Calculated properties

Pb2HfO4(110) slab in P42/mbc by r2SCAN → ionization energy 5.10 eV
HfS2(0001) slab in P-3m1 by r2SCAN → ionization energy 6.71 eV
PtTl6Se2 in R-3, (0001) surface by r2SCAN+rVV10 → ionization energy 4.11 eV
AlTiO3(111) slab in P-1 by r2SCAN → ionization energy 3.33 eV
Sc2O3 in Pbcn, (100) surface by r2SCAN → ionization energy 5.46 eV
ordered Mg0.8Cd0.2S(120) slab in I-4 by r2SCAN+rVV10 → ionization energy 6.58 eV
pyrochlore Cd2Ta2O7(110) slab by r2SCAN → ionization energy 6.17 eV
AuThN(001) slab in P4/nmm by r2SCAN → ionization energy 5.00 eV
In3Al3SiS8(110) slab in P222 by r2SCAN+rVV10 → ionization energy 4.99 eV
BaInGe4N7(11-20) slab in P63mc by r2SCAN → ionization energy 5.67 eV
Be2SiC2 in P42/nmc, (102) surface by r2SCAN+rVV10 → ionization energy 3.76 eV
NaBiS2(11-1) slab in C2/c by r2SCAN → ionization energy 4.71 eV
Hf3O3N2(110) slab in Cmcm by r2SCAN → ionization energy 5.57 eV
zircon-type LaVO4(100) slab by r2SCAN → ionization energy 7.24 eV
HgGa2O4(001) slab in Pnma by r2SCAN → ionization energy 6.27 eV
CsFeSiO4 in Pna21, (100) surface by r2SCAN+U → ionization energy 5.22 eV
ordered CoAs0.5P1.5(100) slab in P21, spin-restricted by r2SCAN → ionization energy 5.20 eV
2H-MoTe2(0001) slab in P63/mmc by r2SCAN+rVV10 → ionization energy 5.05 eV; vs lab value: ionisation energy 4.9 eV ((0001) face, photoemission)
Cs2Li2SiO4 in P-1, (001) surface by r2SCAN → ionization energy 2.73 eV
VO(SO4) in Cc, (010) surface by r2SCAN+U+rVV10 → ionization energy 7.33 eV
ScIn3O6(111) slab in Ia-3 by r2SCAN → ionization energy 6.35 eV
ZnNiP2S6(001) slab in C2 by r2SCAN+rVV10 → ionization energy 6.06 eV
Bi2Si2O7(010) slab in C2/m by r2SCAN → ionization energy 5.73 eV
PdV2O6(010) slab in P-1 by r2SCAN+U+rVV10 → ionization energy 7.42 eV